Simulation summary

Calculations on CuNiMnO4 (space group P4322) with HSE06, on the structure from r²SCAN+U, of the electrons alone, at long wavelengths yield a refraction index of 2.523 and a double refraction of 0.012.
Calculations on Gd3InO6 (space group Ia-3) with HSE06, on the structure from r²SCAN+rVV10, of the electrons alone, at long wavelengths yield a refraction index of 1.954 and a double refraction of 0.000.
With r²SCAN, of the electrons alone, at long wavelengths, we obtain for AlIn3Sb4 (space group P-43m, cubic) a refraction index of 3.651 and a double refraction of 0.000.
Calculations on Gd2SnO5 (space group C2/c) with HSE06, on the structure from r²SCAN+U, of the electrons alone, at long wavelengths yield a refraction index of 1.979 and a double refraction of 0.045.
With r²SCAN, of the electrons alone, at long wavelengths, we obtain for Sr2Ga6O11 (space group Pnnm) a refraction index of 1.841 and a double refraction of 0.029.